Computed values

Crystal  Symmetry  Functional  Result
trigonal SrMgCdBr6  P-31c, #163  r²SCAN+rVV10  electron density-of-states effective mass 0.39 m_0; conduction-band effective DOS at room temperature 6.2e+18 per cm³; energy of the next conduction band above the lowest one 0.43 eV; hole eff. mass 5.2 m_0; mh* (DOS) 17 m_0; VB effective density of states at room temperature 1.8e+21 per cm³
monoclinic BaHfWN4  P21/m, #11  r²SCAN  electron density-of-states effective mass 3.1 m_0; conduction-band effective DOS at room temperature 1.4e+20 per cm³; energy of the next conduction band above the lowest one 0.11 eV; hole eff. mass 1.6 m_0; mh* (DOS) 5.1 m_0; VB effective density of states at room temperature 2.9e+20 per cm³
monoclinic K2ErPuTe4  P2/m, #10  r²SCAN+rVV10  electron density-of-states effective mass 14 m_0; conduction-band effective DOS at room temperature 1.3e+21 per cm³; energy separation to the next conduction band of the same spin 0.00 eV; hole eff. mass 0.72 m_0; mh* (DOS) 0.91 m_0; VB effective density of states at room temperature 2.2e+19 per cm³
orthorhombic CsKZnH4  Cmcm, #63  r²SCAN  electron density-of-states effective mass 0.76 m_0; conduction-band effective DOS at room temperature 1.7e+19 per cm³; energy of the next conduction band above the lowest one 0.49 eV; hole eff. mass 1.4 m_0; mh* (DOS) 1.8 m_0; VB effective density of states at room temperature 6.2e+19 per cm³
tetragonal Rb2WBr2Cl4  I4/mmm, #139  r²SCAN+U+rVV10  electron density-of-states effective mass 3.0 m_0; conduction-band effective DOS at room temperature 1.3e+20 per cm³; energy separation to the next conduction band of the same spin 0.97 eV; hole eff. mass 7.3 m_0; mh* (DOS) 7.7 m_0; VB effective density of states at room temperature 5.4e+20 per cm³
NdPmAl2O6  Imm2  r²SCAN  electron density-of-states effective mass 0.58 m_0; conduction-band effective DOS at room temperature 1.1e+19 per cm³; energy of the next conduction band above the lowest one 0.98 eV; hole eff. mass 1.8 m_0; mh* (DOS) 3.9 m_0; VB effective density of states at room temperature 2e+20 per cm³
tetragonal Gd2TiMoO8  I-4, #82  r²SCAN  electron density-of-states effective mass 5.4 m_0; conduction-band effective DOS at room temperature 3.1e+20 per cm³; energy separation to the next conduction band of the same spin 0.14 eV; ΔE from CBM to opposite-spin CBM 0.02 eV; hole eff. mass 4.9 m_0; mh* (DOS) 10 m_0
orthorhombic KNaTe  Pnma, #62  r²SCAN+rVV10  electron density-of-states effective mass 0.24 m_0; conduction-band effective DOS at room temperature 2.9e+18 per cm³; energy of the next conduction band above the lowest one 0.90 eV; hole eff. mass 1.5 m_0; mh* (DOS) 1.8 m_0; VB effective density of states at room temperature 6e+19 per cm³
perovskite calcium metaplumbate  -  r²SCAN  electron density-of-states effective mass 0.48 m_0; conduction-band effective DOS at room temperature 8.3e+18 per cm³; energy of the next conduction band above the lowest one 1.74 eV; hole eff. mass 1.4 m_0; mh* (DOS) 2.2 m_0; VB effective density of states at room temperature 8.1e+19 per cm³
trigonal SbB2O4F  P32, #145  r²SCAN  electron density-of-states effective mass 6.9 m_0; conduction-band effective DOS at room temperature 4.6e+20 per cm³; energy of the next conduction band above the lowest one 0.17 eV; hole eff. mass 2.3 m_0; mh* (DOS) 4.3 m_0; VB effective density of states at room temperature 2.3e+20 per cm³
Han blue (BaCuSi4O10)  -  r²SCAN  electron density-of-states effective mass 16 m_0; conduction-band effective DOS at room temperature 1.6e+21 per cm³; energy separation to the next conduction band of the same spin 0.00 eV; ΔE from CBM to opposite-spin CBM 1.98 eV; mh* (DOS) 13 m_0; VB effective density of states at room temperature 1.2e+21 per cm³
monoclinic MgFe2(PO4)2  C2/c, #15  r²SCAN+U  electron density-of-states effective mass 3.2 m_0; conduction-band effective DOS at room temperature 1.4e+20 per cm³; energy separation to the next conduction band of the same spin 0.00 eV; ΔE from CBM to opposite-spin CBM 0.65 eV; mh* (DOS) 18 m_0; VB effective density of states at room temperature 1.9e+21 per cm³
trigonal AlPaVO6  P312, #149  r²SCAN  electron density-of-states effective mass 6.8 m_0; conduction-band effective DOS at room temperature 4.4e+20 per cm³; energy separation to the next conduction band of the same spin 0.00 eV; ΔE from CBM to opposite-spin CBM 0.55 eV; hole eff. mass 6.7 m_0; mh* (DOS) 3.3 m_0
monoclinic RbWCl6  C2/c, #15  r²SCAN+U+rVV10  electron density-of-states effective mass 7.7 m_0; conduction-band effective DOS at room temperature 5.4e+20 per cm³; energy separation to the next conduction band of the same spin 0.02 eV; hole eff. mass 7.2 m_0; mh* (DOS) 7.5 m_0; VB effective density of states at room temperature 5.2e+20 per cm³
trigonal Ac2TeSF2  P-3m1, #164  r²SCAN  electron density-of-states effective mass 0.37 m_0; conduction-band effective DOS at room temperature 5.7e+18 per cm³; energy of the next conduction band above the lowest one 1.49 eV; hole eff. mass 1.1 m_0; mh* (DOS) 2.1 m_0; VB effective density of states at room temperature 7.5e+19 per cm³
InTa7O19  P-6c2  r²SCAN  electron density-of-states effective mass 2.3 m_0; conduction-band effective DOS at room temperature 8.8e+19 per cm³; energy of the next conduction band above the lowest one 0.00 eV; hole eff. mass 2.7 m_0; mh* (DOS) 3.5 m_0; VB effective density of states at room temperature 1.7e+20 per cm³
orthorhombic La2AgGaTe5  Cmc21, #36  r²SCAN+rVV10  electron density-of-states effective mass 0.66 m_0; conduction-band effective DOS at room temperature 1.3e+19 per cm³; energy of the next conduction band above the lowest one 0.20 eV; hole eff. mass 0.96 m_0; mh* (DOS) 1.5 m_0; VB effective density of states at room temperature 4.6e+19 per cm³
rhombohedral Li2PaIrO6  R-3, #148  r²SCAN  electron density-of-states effective mass 9.4 m_0; conduction-band effective DOS at room temperature 7.3e+20 per cm³; energy separation to the next conduction band of the same spin 0.01 eV; hole eff. mass 3.3 m_0; mh* (DOS) 4.9 m_0; VB effective density of states at room temperature 2.7e+20 per cm³
monoclinic BaSr3N2H2  Cm, #8  r²SCAN  electron density-of-states effective mass 2.4 m_0; conduction-band effective DOS at room temperature 9.1e+19 per cm³; energy of the next conduction band above the lowest one 0.36 eV; hole eff. mass 8.2 m_0; mh* (DOS) 11 m_0; VB effective density of states at room temperature 8.8e+20 per cm³
CsCuZrS3  Cmcm  r²SCAN  electron density-of-states effective mass 3.0 m_0; conduction-band effective DOS at room temperature 1.3e+20 per cm³; energy of the next conduction band above the lowest one 0.00 eV; hole eff. mass 0.70 m_0; mh* (DOS) 1.4 m_0; VB effective density of states at room temperature 4.1e+19 per cm³
trigonal AgInP2Se6  P-31c, #163  r²SCAN+rVV10  electron density-of-states effective mass 0.22 m_0; conduction-band effective DOS at room temperature 2.6e+18 per cm³; energy of the next conduction band above the lowest one 0.74 eV; hole eff. mass 1.5 m_0; mh* (DOS) 4.8 m_0; VB effective density of states at room temperature 2.6e+20 per cm³
monoclinic P2Se  Pm, #6  r²SCAN+rVV10  electron density-of-states effective mass 1.1 m_0; conduction-band effective DOS at room temperature 2.8e+19 per cm³; energy of the next conduction band above the lowest one 0.94 eV; hole eff. mass 0.91 m_0; mh* (DOS) 2.0 m_0; VB effective density of states at room temperature 7.1e+19 per cm³
NbBO4  I41/amd  r²SCAN  electron density-of-states effective mass 8.5 m_0; conduction-band effective DOS at room temperature 6.2e+20 per cm³; energy of the next conduction band above the lowest one 0.59 eV; hole eff. mass 2.0 m_0; mh* (DOS) 3.3 m_0; VB effective density of states at room temperature 1.5e+20 per cm³
orthorhombic La2TaO4Cl3  Pmmn, #59  r²SCAN  electron density-of-states effective mass 4.0 m_0; conduction-band effective DOS at room temperature 2e+20 per cm³; energy of the next conduction band above the lowest one 0.00 eV; hole eff. mass 5.8 m_0; mh* (DOS) 5.3 m_0; VB effective density of states at room temperature 3e+20 per cm³
Na2Pb3PuS6  C2/m  r²SCAN+rVV10  electron density-of-states effective mass 9.6 m_0; conduction-band effective DOS at room temperature 7.4e+20 per cm³; energy separation to the next conduction band of the same spin 0.16 eV; hole eff. mass 0.85 m_0; mh* (DOS) 1.4 m_0; VB effective density of states at room temperature 4e+19 per cm³
triclinic C30H24N10O2  P-1, #2  r²SCAN+rVV10  electron density-of-states effective mass 4.4 m_0; conduction-band effective DOS at room temperature 2.3e+20 per cm³; energy of the next conduction band above the lowest one 0.16 eV; mh* (DOS) 19 m_0; VB effective density of states at room temperature 2.1e+21 per cm³; energy separation ΔE to the next valence band 1.07 eV
monoclinic Li2CuNiO4  C2/c, #15  r²SCAN+U  electron density-of-states effective mass 5.3 m_0; conduction-band effective DOS at room temperature 3.1e+20 per cm³; energy separation to the next conduction band of the same spin 0.01 eV; hole eff. mass 1.7 m_0; mh* (DOS) 1.9 m_0; VB effective density of states at room temperature 6.8e+19 per cm³
Zn(NO3)2  R-3  r²SCAN  electron density-of-states effective mass 7.3 m_0; conduction-band effective DOS at room temperature 4.9e+20 per cm³; energy of the next conduction band above the lowest one 0.00 eV; hole eff. mass 5.8 m_0; mh* (DOS) 6.8 m_0; VB effective density of states at room temperature 4.5e+20 per cm³
Li2SnVBr6  R3  r²SCAN+U+rVV10  electron density-of-states effective mass 4.0 m_0; conduction-band effective DOS at room temperature 2e+20 per cm³; energy separation to the next conduction band of the same spin 0.10 eV; hole eff. mass 7.7 m_0; mh* (DOS) 12 m_0; VB effective density of states at room temperature 1e+21 per cm³
rhombohedral KNpS2  R-3m, #166  r²SCAN+rVV10  electron density-of-states effective mass 0.81 m_0; conduction-band effective DOS at room temperature 1.8e+19 per cm³; energy separation to the next conduction band of the same spin 0.63 eV; ΔE from CBM to opposite-spin CBM 0.51 eV; hole eff. mass 1.0 m_0; mh* (DOS) 1.8 m_0
tetragonal FrNaTe  P4/nmm, #129  r²SCAN+rVV10  electron density-of-states effective mass 0.21 m_0; conduction-band effective DOS at room temperature 2.5e+18 per cm³; energy of the next conduction band above the lowest one 0.49 eV; hole eff. mass 1.5 m_0; mh* (DOS) 2.3 m_0; VB effective density of states at room temperature 8.9e+19 per cm³
monoclinic C16H14Cl2O3  P21, #4  r²SCAN+rVV10  electron density-of-states effective mass 8.0 m_0; conduction-band effective DOS at room temperature 5.7e+20 per cm³; energy of the next conduction band above the lowest one 0.00 eV; hole eff. mass 4.1 m_0; mh* (DOS) 4.7 m_0; VB effective density of states at room temperature 2.6e+20 per cm³